Calculated properties

According to r2SCAN, tetragonal Hf6PdCu (I4/mmm, no. 139) has a nearest neighbours (Hf–Cu) of 2.86 Å, a nearest neighbours (Hf–Pd) of 2.86 Å and a nearest neighbours (Hf–Hf) of 3.10 Å.